[DFT-r2SCAN] ZrTaWMo (Pm): bulk resistivity at room temperature = 21 μΩ·cm